## Al3Ni2 in R-3m, no. 166, (10-11) facet, 4.7 Å film
DFT-PBEsol results
mean distance to the closest neighbouring atom: 2.331 Å
slab thickness between the outermost nuclei: 3.375 Å
closest atom–atom distance: 2.285 Å

## ordered Al1.5Ga0.5O3 in R-3, no. 148
DFT-PBE results
theoretical density: 4.267 g/cc
mean distance to the closest neighbouring atom: 1.879 Å
lattice parameter a: 4.929 Å
unit-cell parameter c: 13.69 Å
mean separation ⟨d⟩ between aluminum and its 6 closest neighbors: 1.942 Å
mean separation ⟨d⟩ between gallium and its 6 closest neighbors: 2.017 Å

## Ni3Cu3Sn2 in Pm, no. 6
PET-OMat-S (machine-learned potential) results
heat of formation: -0.09 eV/atom

## rock-salt magnesium sulfide in Fm-3m, no. 225, neutral interstitial Mg (Mg(i)), 54-atom cell
DFT-PBE results
remark: doubtful: the moment doesn't fit the electron count, so bands are partly filled on this k-mesh
total magnetic moment per cell: 1.25 μ_B
largest atomic spin magnetic moment: 0.040 μ_B

## InGaAlAs3 in Pm, no. 6
PET-OMat-S (machine-learned potential) results
G_VRH: 32.86 GPa
Hill-averaged Young's modulus: 82.71 GPa
largest normal-mode wavenumber at the simulation cell's Brillouin-zone center: 341.9 1/cm
formation energy referenced to the Pm phases of In2AlAs3 and Ga2AlAs3: 8.389 meV atom⁻¹
ν (Hill average): 0.259
H_V (empirical estimate): 4.962 GPa

## BaAgAs in P63/mmc, no. 194, (11-20) facet, 9.0 Å film
DFT (LDA) results
theoretical bandgap energy: 0.48 eV

## TiSnSiO6 in P1, no. 1
rigid-ion Morse (force field) results
remark: doubtful: the cell and its end members may not have kept one structure
formation energy referenced to the C2 phases of TiSi2O6 and TiSn2O6: 118.0 meV atom⁻¹

## LiMgN, (101) film, about 12 Å thick, with Cu for the outermost Li
hybrid DFT (HSE06) results
theoretical bandgap energy: 2.26 eV